At the r2SCAN with semicore states level, an In atom (bonded to 5 O at 2.05 to 2.21 Å) in amorphous InZnO_x (In/Zn = 5/1) (defect-free, quenched sample 5) (remark: such values missed their lab check, which had only other elements; a learned potential made the glass) shows a ¹¹⁵In quadrupolar coupling constant C_Q of 75 MHz.
At the r2SCAN with semicore states level, an O atom (bonded to 1 In and 2 Ga at 1.86 to 2.15 Å) in amorphous In-Ga oxide (In:Ga = 1:5) (defect-free, quenched sample 7) (remark: such values missed their lab check; a learned potential made the glass) shows a ¹⁷O quadrupole coupling C_Q (eQV_zz/h) of 6.20 MHz.
At the r2SCAN level, a near-interface Si dangling bond with three C back-bonds at nitrided SiO₂ on polar-face 4H-SiC (0.7 Å into the 4H-SiC from interface 1, the Si face, (0001), of 4H-SiC against nitrided SiO2, total charge 0, reaction: Si• + NH3 → Si-NH2 + H) (remark: one path at one site in one model; the bonds that change differ from those named; not checked against measurements) shows an energy at the top of the minimum-energy path relative to the unreacted neutral dangling bond and isolated NH₃ of 0.71 eV and an energy of the reaction-path end point relative to the neutral dangling bond and NH₃ at infinite separation of 0.41 eV.
At the optB88-vdW//rev-vdW-DF2 level, the reaction Hf(N(CH3)2)(NH2)(Cp)* + H* → Hf(NH2)(Cp)* + HN(CH3)2* on Hf/N-terminated HfN(100) (remark: the same calculation in rev-vdW-DF2 missed its lab check; the saddle is only one stage's, and another may be higher; DFT didn't follow the whole path) shows a transition-state energy relative to the separately adsorbed reactants of 2.24 eV.
According to PBE0-D3(BJ)//ωB97X-D3(BJ), the gas-phase oxygen transfer Ir(Me-amd)(CO)2 + N2O → IrO(Me-amd)(CO)2 + N2 (Me-amd: N,N'-dimethylacetamidinate) (remark: the same calculation in ωB97M-V missed its lab check on activation energies; spin-contaminated; a far lower saddle may exist) has a ΔH‡(298 K) relative to separated reactants on the singlet surface of 167.9 kJ/mol.
At the r2SCAN on r2SCAN+rVV10 geometries level, a surface O atom (bonded to H and Si, and to Al of the adsorbate; donating an H bond to O; level with the adsorbate-free surface's top heavy atom) beside intact adsorbed Al(NMe2)3 on dimerized Si(100) (2×1) fully covered by OH/H pairs, one per dimer, with the OH groups in line along one side of the row (coverage 0.85 per nm²) (remark: the surface is metastable, as it has a lower form; at best metastable, as a reacted form is lower) shows an initial-state Bader charge of O (no core hole) of -1.62 e and a QTAIM charge of O in the presence of the core hole, including the hole's charge of -1.02 e.
According to r2SCAN, V_O with added S near the a-Al₂O₃/a-In₃GaZn₂O₈ interface (0.4 Å into the amorphous In3GaZn2O8 from interface 1) (remark: one site in one model; shallow levels aren't counted; the passivant doesn't stay bonded at the defect; includes a wider rearrangement of the stack; a more oxidized form may be more stable; its depth differs with its charge) has an equilibrium trap charge state with E_F at E_v of a-In₃GaZn₂O₈ of 6 e.
According to PBEsol on r2SCAN+rVV10 geometries, an unsupported (101̄1) film of hexagonal (P-3m1) La₂O₃, 6 cation layers thick (indexed on a 3.9 × 3.9 × 6.1 Å cell, 2×1 cell, with 3 HF taken up on each face per 55 Å² cell) (remark: not checked against measurements) has an E_surf (mean of both faces, relative to the crystal and free HF at 0 K) of -0.95 J m-2, a ΔE vs. bulk hexagonal (P-3m1) plus isolated HF at 0 K of -269.5 meV per cation and an average adsorption energy E_ads per HF molecule, referenced to the clean slab (negative if favourable) of -2.437 eV.
According to transition-state theory on HSE06-D3(BJ)//r2SCAN+rVV10, the reaction CH3* → CH2* + H* (decomposition of an adsorbed fragment; the group's H moves to a surface Ga atom that is two bonds from its site, and its C atom bonds to a surface As atom that is bonded to its site) at two bonded surface atoms (Ga-CH3 and As-H) on otherwise unpassivated GaAs(110) surface (1.35 nm² cell) (remark: r2SCAN+rVV10 missed its lab check on barriers) has a lg(k/s⁻¹) at 400 °C of -11.5, a lg(k/s⁻¹) at 550 °C of -7.0 and a lg(k/s⁻¹) at 700 °C of -3.9.
According to rev-vdW-DF2, the band of the antisymmetric deformation of CH3 bonded to N (4 modes per cell) at the reacting site after the step SiMe3* → SiMe2* + Me* (earlier: SiMe3(NMe2) dissociates at its bond to NMe2) on bare Al(111) (1.1 nm² cell) (remark: not checked against measurements; the product may have lower forms) has an out-of-plane IR intensity per cell of 7.3 km/mol.
At the LDA level, orthorhombic antipolar HfO₂ (space group No. 61, Pbca) containing scandium on 6.25% of its cation sites and charge-balancing oxygen vacancies on 1.56% of its O sites (clamped to the polar phase's (001) plane at -1% biaxial strain, in its own lowest orientation, one quasi-random Hf30Sc2O63 cell) (remark: not checked against measurements) shows an energy relative to the polar orthorhombic Pca2_1 film of -19.4 meV per formula unit.
At the harmonic transition-state theory on rev-vdW-DF2 level, dissociation of adsorbed SiH₄ into SiH₃* and H* on the Ru/Si-terminated (110) surface of CsCl-type RuSi at a Cl precoverage of 8.2 nm⁻² (0.97 nm² cell) (remark: this method missed its lab check on clean surfaces' barriers; the surface itself rearranges; the layer has a lower arrangement that the search missed; the layer rearranges into a higher form than its reference, and a lower one may exist; the search may have missed a lower arrangement of the layer) shows a log₁₀ of the forward rate constant k_f (s⁻¹) at 200 °C of 9.3, a log₁₀ of the forward rate constant k_f (s⁻¹) at 300 °C of 10.0 and a log₁₀ of the forward rate constant k_f (s⁻¹) at 400 °C of 10.4.
At the RPBE//rev-vdW-DF2 level, surface reaction Al(C₂H₅)F₂* → AlF₂* + C₂H₅* over Al-terminated D0_23-ZrAl₃(110) (remark: this method puts whole depositions too far uphill) shows a reaction energy relative to isolated adsorbed species, without coadsorbate interactions of 0.34 eV.
According to binary-encounter-Bethe (BEB) theory on G0W0 levels//ωB97X-D3(BJ), gaseous OiPr (name: isopropoxyl radical) (remark: not checked against measurements) has a total EI cross section (100 eV) of 9.82 Å², a total EI cross section (200 eV) of 7.98 Å², a total EI cross section (500 eV) of 4.76 Å² and a total EI cross section (1000 eV) of 2.91 Å².
At the ωB97M-V/C-PCM//B3LYP-D4 level, the NH₃-aided aqueous reaction of water with the SiGe model cluster SiH₃-GeH₃ that breaks the Si–Ge bond (3 further explicit waters, etchant at 1 mol/L, direct path with no adduct) (remark: this method missed its lab check; the change with temperature is unreliable; ωB97M-V's barriers for Ge and SiGe are far above those from measured etch rates) shows a base-10 logarithm of the per-bond Eyring rate in s⁻¹ at 80 °C and an etchant concentration of 1 mol L⁻¹ of 1.0.
According to rev-vdW-DF2, the SiH₃SiH₂/WSi₂(112) adsorption system (tetragonal phase, Si-terminated, 14.5 Si/nm² preadsorbed) (1.24 nm² cell) (remark: an adsorbed state may be short-lived; the search may have missed a lower arrangement of the layer) has a net Bader charge of the adsorbate of 0.04 e, an adsorption-induced work function change of -0.15 eV and a harmonic ν_max of the adsorbate of 2150 cm^-1.
According to r2SCAN-D4//ωB97X-D3(BJ), gaseous CoCp(CO)(CNMe) (name: carbonyl(cyclopentadienyl)(methyl isocyanide)cobalt) (remark: not checked against measurements) has an anion vertical detachment energy of 1.16 eV.
According to r2SCAN, a nearest-neighbor Te_P–Hᵢ pair in 3C-GaP (charge 0) (remark: such values missed their lab check, which had only other elements; one k-point can split like atoms by about 0.3 eV) has an initial-state ΔBE(Ga 2p) vs. defect-free crystal (single atom at r = 0.7 Å from defect center) of -0.71 eV, an initial-state E_B(defective) − E_B(pristine) for P 2p, averaged over 3 atoms 2.4 Å from the defect center of -0.17 eV, an initial-state E_B(defective) − E_B(pristine) for Ga 2p, averaged over 3 atoms 3.8 Å from the defect center of -0.13 eV, an initial-state E_B(defective) − E_B(pristine) for Ga 2p, averaged over 3 atoms 4.1 Å from the defect center of 0.20 eV, an initial-state E_B(defective) − E_B(pristine) for P 2p, averaged over 3 atoms 4.4 Å from the defect center of -0.09 eV and an initial-state ΔBE(P 2p) vs. defect-free crystal (single atom at r = 4.6 Å from defect center) of 0.07 eV.
According to ωB97M-V/SMD//B3LYP-D4, the first intermediate in the aqueous cleavage of the Ge-O bond of Ge(OH)3-OSiH3 (a cluster model of SiGe's oxide) by acid hydrolysis with H3O⁺ (1 further explicit water, etchant at 1 mol/L, associative path; at this point: adduct) has a Ge(central)–O(leaving) Wiberg index of 0.59, an IAO partial charge of the central Ge of 1.75 e and a partial charge on the leaving oxygen from intrinsic atomic orbital analysis of -0.95 e.
According to r2SCAN on r2SCAN+rVV10 geometries, the reaction Sn-O + CH3OH → Sn-OCH3 + H-O of one molecule with one Sn-O bond in amorphous-phase SnO₂ (at one 2.09 Å bond picked for a low product, with the attacked Sn bonded to 6 O, and the leaving O to 3 Sn at angles of 106° and 124° to the bond) (remark: not checked against measurements; a learned potential made the glass; other bonds change too; the search is unsure in glasses with a metal) has a pre-reactive complex energy relative to the separated reactants (free molecule and empty glass) of 1.00 eV.
At the r2SCAN+rVV10 level, a single W adatom on the Mo_0.75Ru_0.25 top layer of Mo(110) (remark: the added element's arrangement is assumed) shows a shortest distance to an Ru atom at the most stable adsorption site of 2.35 Å, an adatom height at the lowest-energy site, relative to the outermost atom of the clean surface of 1.56 Å, a Bader charge at the most stable site of -0.02 e and an abs(m_s) of the adatom from Hirshfeld partitioning, lowest-energy adsorption site of 0.00 μ_B.
At the r2SCAN level, Mn migration by the vacancy mechanism in NbC in Fm-3m (on C's site, paired with a vacancy of C) (remark: this method missed its lab check) shows an activation energy of diffusion at a fixed vacancy concentration of 1.88 eV.
According to RPBE//rev-vdW-DF2, the reaction SiCl4* → SiCl3* + Cl* on Si-terminated NiSi2(111) precovered with 13.0 Si per nm² (1.15 nm² cell) (remark: the saddle is mainly another motion than the bond's breaking) has a TS energy vs. gas-phase reactant of 1.09 eV and a ΔE_a,app (covered − clean), with gas-phase reference states of -0.19 eV.
At the r2SCAN level, an extra S atom in amorphous Ta2N (in one cell, at the highest saddle of the easiest endless path, with nearby atoms Ta 2.35, Ta 2.40, Ta 2.41, Ta 2.44, Ta 2.60, N 2.68, Ta 2.68 Å away, without zero-point energy) (remark: not checked against measurements; an unconverged hop may be higher; for H in metallic glasses such barriers are mostly above the measured ones; a learned potential made the glass) shows an activation energy for permeation per atom relative to triplet S₂ gas of 0.99 eV.